Calculated properties

## W2MoS4Se2, 2D sheet
PW91 results
calculated bandgap energy: 1.60 eV